DFT-LDA predicts that a two-dimensional (2D) nanosheet of monoclinic Hf3S2Se6Zr (#6) (1 layer) has a VBM depth below vacuum of 5.87 eV. optB88-vdW gives Ta_Nb in cubic NbSi (#198) (1 in 16) a N(E) within ~0.4 eV of EF of 0.512 states/eV per atom. r²SCANh gives S_Pt (q = 0) (next to 6 S) in trigonal Pt2S5Se3Sn2 (#156) (36-atom cell) a calculated max. energy gap near EF of 1.041 eV and a calculated occupied-unoccupied gap of 1.041 eV. GGA-PBEsol gives the (010) surface plane of orthorhombic Pt2Se2Y7 (#44) (7.5 Å film) a N(E) within ~0.2 eV of EF of 1.169 states/eV per atom. HSE gives the (010) surface plane of monoclinic PtSn2 (#14) (13.1 Å film) a N(E) within ~0.2 eV of EF of 0.323 states/eV per atom. r²SCAN predicts that a slab cut parallel to the (110) plane of PdPtSc2 (about 9 Å thick, with Li for the outermost Pd) has a calculated band-gap energy of 0.00 eV. SevenNet-0 (machine-learned potential) gives rhombohedral BaGaPd2 (#166) a minimum optical phonon frequency ω_min at the Γ point (imaginary modes negative) of 58.73 1/cm. GGA-PBEsol gives the (001) surface plane of orthorhombic NbSn (#63) (17.7 Å film) a γ_surf of 2.03 J m-2.